water attack on SiH$_3$-OH with Si–O bond rupture under aqueous conditions, associative reaction in pure water with 3 more waters included explicitly; r²SCAN-D4/SMD//B3LYP-D4 (remark: this method missed its lab check; in ωB97M-V/SMD it lies below a neighboring minimum, so is no barrier from that side); Gibbs free energy of the first transition state (Si-O bond formation and 2 H transfers) relative to the separated reactants at 25 °C: 77.1 kJ/mol; Gibbs free energy of TS2 (Si–O bond cleavage with 2 H transfers) relative to the separated reactants at 25 °C: 76.6 kJ/mol